Crystal & Space group & Method & Direction-averaged optical dielectric constant & Zero-frequency electronic refractive index (directional average) \\
\hline
RaCaBr4 & C2/m, #12 & PBEsol & 3.541 & 1.882 \\